First-principles data

Formula & Symmetry & Theory & Remark & Result \\
\hline
Ti2TlC & P63/mmc & HSE06 + SOC & - & undoped conductivity over relaxation time (300 K) 310 ×10¹⁸ per Ω m s; undoped conductivity over relaxation time (600 K) 310 ×10¹⁸ per Ω m s; undoped conductivity over relaxation time (900 K) 310 ×10¹⁸ per Ω m s \\
BaLaAuTe3 & Cmcm & r²SCAN + SOC & The undoped crystal's own electrons and holes change the coefficient by 10 μV/K or more up to 10¹⁸ per cm³ at 900 K, and the second set's often at heavier doping and lower temperature too. Those values hang on the gap, and on giving electrons and holes the same relaxation time. r2SCAN usually makes a gap too narrow. HSE06 gives these bands a gap of 1.17 eV & undoped conductivity over relaxation time (600 K) 0.00028 ×10¹⁸ per Ω m s; undoped conductivity over relaxation time (900 K) 0.012 ×10¹⁸ per Ω m s \\
strontium calcium zinc arsenide (SrCaZnAs₂) & Cmc2₁ & HSE06 + SOC & - & undoped conductivity over relaxation time (a, 600 K) 3.9e-05 ×10¹⁸ per Ω m s; undoped conductivity over relaxation time (a, 900 K) 0.0043 ×10¹⁸ per Ω m s; undoped conductivity over relaxation time (b, 600 K) 9e-06 ×10¹⁸ per Ω m s; undoped conductivity over relaxation time (b, 900 K) 0.00092 ×10¹⁸ per Ω m s; undoped conductivity over relaxation time (c, 600 K) 1.9e-05 ×10¹⁸ per Ω m s; undoped conductivity over relaxation time (c, 900 K) 0.0019 ×10¹⁸ per Ω m s \\
aluminum selenide (AlSe) & P6₃/mmc & r²SCAN + SOC & - & undoped conductivity over relaxation time (900 K) 0.0016 ×10¹⁸ per Ω m s \\
MgHgS2 & R3m & r²SCAN + SOC & The undoped crystal's own electrons and holes change the coefficient by 10 μV/K or more up to 10¹⁸ per cm³ at 900 K, and the second set's often at heavier doping and lower temperature too. Those values hang on the gap, and on giving electrons and holes the same relaxation time. r2SCAN usually makes a gap too narrow. HSE06 gives these bands a gap of 1.68 eV & undoped conductivity over relaxation time (600 K) 0.00013 ×10¹⁸ per Ω m s; undoped conductivity over relaxation time (900 K) 0.0083 ×10¹⁸ per Ω m s \\
AgGaSeS & I2₁2₁2₁ & r²SCAN + SOC & The undoped crystal's own electrons and holes change the coefficient by 10 μV/K or more up to 10¹⁸ per cm³ at 900 K, and the second set's often at heavier doping and lower temperature too. Those values hang on the gap, and on giving electrons and holes the same relaxation time. r2SCAN usually makes a gap too narrow. HSE06 gives these bands a gap of 1.83 eV & undoped conductivity over relaxation time (900 K) 0.0040 ×10¹⁸ per Ω m s \\
Cd₂TeSe & P3m1 & HSE06 + SOC & - & undoped conductivity over relaxation time (600 K) 0.0013 ×10¹⁸ per Ω m s; undoped conductivity over relaxation time (900 K) 0.030 ×10¹⁸ per Ω m s \\
AgHgSbSe₂ & P2₁/m & HSE06 + SOC & - & undoped conductivity over relaxation time (best conducting, 300 K) 0.0049 ×10¹⁸ per Ω m s; undoped conductivity over relaxation time (best conducting, 600 K) 0.50 ×10¹⁸ per Ω m s; undoped conductivity over relaxation time (best conducting, 900 K) 2.9 ×10¹⁸ per Ω m s; undoped conductivity over relaxation time (second, 300 K) 0.0048 ×10¹⁸ per Ω m s; undoped conductivity over relaxation time (second, 600 K) 0.38 ×10¹⁸ per Ω m s; undoped conductivity over relaxation time (second, 900 K) 1.9 ×10¹⁸ per Ω m s \\
LaAg3Se3 & R-3 & HSE06 + SOC & - & undoped conductivity over relaxation time (900 K) 9.2e-05 ×10¹⁸ per Ω m s \\
indium telluride (In₂Te₃) & Imm2 & HSE06 + SOC & - & undoped conductivity over relaxation time (600 K) 0.00085 ×10¹⁸ per Ω m s; undoped conductivity over relaxation time (900 K) 0.027 ×10¹⁸ per Ω m s \\
tungsten phosphide (WP₂) & Cmc2₁ & r²SCAN + SOC & The undoped crystal's own electrons and holes change the coefficient by 10 μV/K or more up to 10²¹ per cm³ at 300 K, up to 10²¹ at 600 K and up to 10²¹ at 900 K, and the second set's often at heavier doping and lower temperature too. Those values hang on the overlap, and on giving electrons and holes the same relaxation time. r2SCAN can close a real gap. HSE06 gives these bands no gap & undoped conductivity over relaxation time (a, 300 K) 120 ×10¹⁸ per Ω m s; undoped conductivity over relaxation time (a, 600 K) 120 ×10¹⁸ per Ω m s; undoped conductivity over relaxation time (a, 900 K) 120 ×10¹⁸ per Ω m s; undoped conductivity over relaxation time (b, 300 K) 81 ×10¹⁸ per Ω m s; undoped conductivity over relaxation time (b, 600 K) 82 ×10¹⁸ per Ω m s; undoped conductivity over relaxation time (b, 900 K) 83 ×10¹⁸ per Ω m s \\
Ag₂CdGeTeSe₃ & Cm & HSE06 + SOC & - & undoped conductivity over relaxation time (best conducting, 600 K) 0.0075 ×10¹⁸ per Ω m s; undoped conductivity over relaxation time (best conducting, 900 K) 0.12 ×10¹⁸ per Ω m s; undoped conductivity over relaxation time (second, 600 K) 0.0055 ×10¹⁸ per Ω m s; undoped conductivity over relaxation time (second, 900 K) 0.089 ×10¹⁸ per Ω m s; undoped conductivity over relaxation time (third, 600 K) 0.0048 ×10¹⁸ per Ω m s; undoped conductivity over relaxation time (third, 900 K) 0.079 ×10¹⁸ per Ω m s \\
mercury cadmium sulfide (HgCd₂S₃) & Cc & HSE06 + SOC & - & undoped conductivity over relaxation time (best conducting, 900 K) 0.00059 ×10¹⁸ per Ω m s; undoped conductivity over relaxation time (second, 900 K) 0.00058 ×10¹⁸ per Ω m s; undoped conductivity over relaxation time (third, 900 K) 0.00058 ×10¹⁸ per Ω m s \\
lanthanum magnesium zinc sulfide (La₂MgZnS₅) & Cmc2₁ & r²SCAN + SOC & - & undoped conductivity over relaxation time (a, 900 K) 0.00045 ×10¹⁸ per Ω m s; undoped conductivity over relaxation time (b, 900 K) 0.00022 ×10¹⁸ per Ω m s; undoped conductivity over relaxation time (c, 900 K) 0.00037 ×10¹⁸ per Ω m s \\
copper mercury oxide (Cu₂HgO₄) & I4₁/a & r²SCAN + SOC & The undoped crystal's own electrons and holes change the coefficient by 10 μV/K or more up to 10²⁰ per cm³ at 600 K and up to 10²¹ at 900 K, and the second set's often at heavier doping and lower temperature too. Those values, of which some even have their sign reversed, hang on the gap, and on giving electrons and holes the same relaxation time. r2SCAN usually makes a gap too narrow. HSE06 gives these bands a gap of 1.58 eV & undoped conductivity over relaxation time (300 K) 0.00068 ×10¹⁸ per Ω m s; undoped conductivity over relaxation time (600 K) 0.14 ×10¹⁸ per Ω m s; undoped conductivity over relaxation time (900 K) 1.0 ×10¹⁸ per Ω m s \\
As₈Te₉ & R-3m & HSE06 + SOC & - & undoped conductivity over relaxation time (300 K) 3.6 ×10¹⁸ per Ω m s; undoped conductivity over relaxation time (600 K) 5.3 ×10¹⁸ per Ω m s; undoped conductivity over relaxation time (900 K) 7.7 ×10¹⁸ per Ω m s \\
HfSiTe & P4/nmm & HSE06 + SOC & - & undoped conductivity over relaxation time (a, 300 K) 400 ×10¹⁸ per Ω m s; undoped conductivity over relaxation time (a, 600 K) 400 ×10¹⁸ per Ω m s; undoped conductivity over relaxation time (a, 900 K) 390 ×10¹⁸ per Ω m s; undoped conductivity over relaxation time (c, 300 K) 34 ×10¹⁸ per Ω m s; undoped conductivity over relaxation time (c, 600 K) 34 ×10¹⁸ per Ω m s; undoped conductivity over relaxation time (c, 900 K) 34 ×10¹⁸ per Ω m s \\
magnesium niobium oxide (MgNb₄O₁₀) & P1 & HSE06 + SOC & - & undoped conductivity over relaxation time (600 K) 7.7e-05 ×10¹⁸ per Ω m s; undoped conductivity over relaxation time (900 K) 0.0072 ×10¹⁸ per Ω m s \\
ThCuPO & P4/nmm & r²SCAN + SOC & The undoped crystal's own electrons and holes change the coefficient by 10 μV/K or more up to 10²⁰ per cm³ at 300 K, up to 10²⁰ at 600 K and up to 10²⁰ at 900 K, and the second set's often at heavier doping and lower temperature too. Those values hang on the overlap, and on giving electrons and holes the same relaxation time. r2SCAN can close a real gap & undoped conductivity over relaxation time (a, 300 K) 11 ×10¹⁸ per Ω m s; undoped conductivity over relaxation time (a, 600 K) 15 ×10¹⁸ per Ω m s; undoped conductivity over relaxation time (a, 900 K) 20 ×10¹⁸ per Ω m s; undoped conductivity over relaxation time (c, 300 K) 1.9 ×10¹⁸ per Ω m s; undoped conductivity over relaxation time (c, 600 K) 2.5 ×10¹⁸ per Ω m s; undoped conductivity over relaxation time (c, 900 K) 3.0 ×10¹⁸ per Ω m s \\
calcium tin sulfide (CaSnS₂) & P2₁/m & HSE06 + SOC & - & undoped conductivity over relaxation time (best conducting, 600 K) 0.0023 ×10¹⁸ per Ω m s; undoped conductivity over relaxation time (best conducting, 900 K) 0.055 ×10¹⁸ per Ω m s; undoped conductivity over relaxation time (second, 600 K) 0.0018 ×10¹⁸ per Ω m s; undoped conductivity over relaxation time (second, 900 K) 0.039 ×10¹⁸ per Ω m s; undoped conductivity over relaxation time (third, 600 K) 0.00022 ×10¹⁸ per Ω m s; undoped conductivity over relaxation time (third, 900 K) 0.0047 ×10¹⁸ per Ω m s \\
YAsSe & Pnma & r²SCAN + SOC & The undoped crystal's own electrons and holes change the coefficient by 10 μV/K or more up to 10¹⁹ per cm³ at 300 K, up to 10²⁰ at 600 K and up to 10²⁰ at 900 K, and the second set's often at heavier doping and lower temperature too. Those values, of which some even have their sign reversed, hang on the gap, and on giving electrons and holes the same relaxation time. r2SCAN usually makes a gap too narrow. HSE06 gives these bands a gap of 0.10 eV & undoped conductivity over relaxation time (300 K) 1.6 ×10¹⁸ per Ω m s; undoped conductivity over relaxation time (600 K) 7.4 ×10¹⁸ per Ω m s; undoped conductivity over relaxation time (900 K) 16 ×10¹⁸ per Ω m s \\
Th₂Re₂Si₂C & C2/m & r²SCAN + SOC & The undoped crystal's own electrons and holes change the coefficient by 10 μV/K or more up to 10²¹ per cm³ at 300 K, up to 10²¹ at 600 K and up to 10²¹ at 900 K, and the second set's often at heavier doping and lower temperature too. Those values, of which some even have their sign reversed, hang on the overlap, and on giving electrons and holes the same relaxation time. r2SCAN can close a real gap. HSE06 gives these bands no gap & undoped conductivity over relaxation time (third, 300 K) 36 ×10¹⁸ per Ω m s; undoped conductivity over relaxation time (third, 600 K) 40 ×10¹⁸ per Ω m s; undoped conductivity over relaxation time (third, 900 K) 45 ×10¹⁸ per Ω m s \\
Ag₂GeO₃ & Cmc2₁ & r²SCAN + SOC & The undoped crystal's own electrons and holes change the coefficient by 10 μV/K or more up to 10¹⁸ per cm³ at 300 K, up to 10²⁰ at 600 K and up to 10²⁰ at 900 K, and the second set's often at heavier doping and lower temperature too. Those values, of which some even have their sign reversed, hang on the gap, and on giving electrons and holes the same relaxation time. r2SCAN usually makes a gap too narrow. HSE06 gives these bands a gap of 1.18 eV & undoped conductivity over relaxation time (a, 300 K) 0.023 ×10¹⁸ per Ω m s; undoped conductivity over relaxation time (a, 600 K) 0.58 ×10¹⁸ per Ω m s; undoped conductivity over relaxation time (a, 900 K) 2.1 ×10¹⁸ per Ω m s; undoped conductivity over relaxation time (b, 300 K) 0.026 ×10¹⁸ per Ω m s; undoped conductivity over relaxation time (b, 600 K) 0.71 ×10¹⁸ per Ω m s; undoped conductivity over relaxation time (b, 900 K) 2.7 ×10¹⁸ per Ω m s \\
inverse spinel Zn₂SnO₄ & Imma & r²SCAN + SOC & - & undoped conductivity over relaxation time (900 K) 0.00070 ×10¹⁸ per Ω m s \\
scandium osmium carbide (Sc₃OsC₄) & C2/m & HSE06 + SOC & - & undoped conductivity over relaxation time (third, 300 K) 40 ×10¹⁸ per Ω m s; undoped conductivity over relaxation time (third, 600 K) 42 ×10¹⁸ per Ω m s; undoped conductivity over relaxation time (third, 900 K) 44 ×10¹⁸ per Ω m s \\
thallium dysprosium telluride (TlDyTe₂) & R-3m & r²SCAN + SOC & The undoped crystal's own electrons and holes change the coefficient by 10 μV/K or more up to 10¹⁸ per cm³ at 900 K, and the second set's often at heavier doping and lower temperature too. Those values hang on the gap, and on giving electrons and holes the same relaxation time. r2SCAN usually makes a gap too narrow. In the DFT code and without spin-orbit coupling, HSE06 gives these bands a gap of 0.95 eV & undoped conductivity over relaxation time (600 K) 0.015 ×10¹⁸ per Ω m s; undoped conductivity over relaxation time (900 K) 0.20 ×10¹⁸ per Ω m s \\
Ag₂CdSiTe₂Se₂ & Fmm2 & HSE06 + SOC & - & undoped conductivity over relaxation time (a, 600 K) 0.00084 ×10¹⁸ per Ω m s; undoped conductivity over relaxation time (a, 900 K) 0.031 ×10¹⁸ per Ω m s; undoped conductivity over relaxation time (b, 600 K) 0.00056 ×10¹⁸ per Ω m s; undoped conductivity over relaxation time (b, 900 K) 0.020 ×10¹⁸ per Ω m s; undoped conductivity over relaxation time (c, 600 K) 0.00050 ×10¹⁸ per Ω m s; undoped conductivity over relaxation time (c, 900 K) 0.018 ×10¹⁸ per Ω m s \\
Ca₄Te₂SeS & P2/m & r²SCAN + SOC & - & undoped conductivity over relaxation time (900 K) 0.00039 ×10¹⁸ per Ω m s \\
Ga3AsS3 & Cm & HSE06 + SOC & - & undoped conductivity over relaxation time (best conducting, 900 K) 0.00020 ×10¹⁸ per Ω m s; undoped conductivity over relaxation time (second, 900 K) 0.00010 ×10¹⁸ per Ω m s; undoped conductivity over relaxation time (third, 900 K) 4e-05 ×10¹⁸ per Ω m s \\
BaGaAsO & P6₃mc & r²SCAN + SOC & - & undoped conductivity over relaxation time (a, 600 K) 4.9e-05 ×10¹⁸ per Ω m s; undoped conductivity over relaxation time (a, 900 K) 0.0056 ×10¹⁸ per Ω m s; undoped conductivity over relaxation time (c, 600 K) 1.1e-06 ×10¹⁸ per Ω m s; undoped conductivity over relaxation time (c, 900 K) 9.9e-05 ×10¹⁸ per Ω m s \\
palladium bismuth sulfide (Pd₃Bi₂S₂) & C2/m & r²SCAN + SOC & The undoped crystal's own electrons and holes change the coefficient by 10 μV/K or more up to 10²¹ per cm³ at 300 K, up to 10²¹ at 600 K and up to 10²¹ at 900 K, and the second set's often at heavier doping and lower temperature too. Those values, of which some even have their sign reversed, hang on the overlap, and on giving electrons and holes the same relaxation time. r2SCAN can close a real gap. HSE06 gives these bands no gap & undoped conductivity over relaxation time (best conducting, 300 K) 230 ×10¹⁸ per Ω m s; undoped conductivity over relaxation time (best conducting, 600 K) 220 ×10¹⁸ per Ω m s; undoped conductivity over relaxation time (best conducting, 900 K) 210 ×10¹⁸ per Ω m s; undoped conductivity over relaxation time (second, 300 K) 160 ×10¹⁸ per Ω m s; undoped conductivity over relaxation time (second, 600 K) 160 ×10¹⁸ per Ω m s; undoped conductivity over relaxation time (second, 900 K) 150 ×10¹⁸ per Ω m s \\
barium platinum oxide (Ba₂Pt₃O₈) & C2/m & r²SCAN + SOC & The undoped crystal's own electrons and holes change the coefficient by 10 μV/K or more up to 10¹⁸ per cm³ at 900 K, and the second set's often at heavier doping and lower temperature too. Those values hang on the gap, and on giving electrons and holes the same relaxation time. r2SCAN usually makes a gap too narrow. HSE06 gives these bands a gap of 2.56 eV & undoped conductivity over relaxation time (600 K) 8.2e-05 ×10¹⁸ per Ω m s; undoped conductivity over relaxation time (900 K) 0.0060 ×10¹⁸ per Ω m s \\